DFT results

Formula, Functional, Remark, Activation energy for migration of the F–vacancy pair on Al sites along [001] [eV], Activation energy for migration of the F–vacancy pair on Al sites along [1-20] [eV], Interstitial F migration energy along [001] [eV], Interstitial F migration energy along [1-20] [eV]
F diffusion along the Σ5 (210)[001] symmetric tilt grain boundary in fcc Al, DFT (PBEsol), the same calculation in r2SCAN missed its lab check, 0.49, 0.49, 0.22, 0.35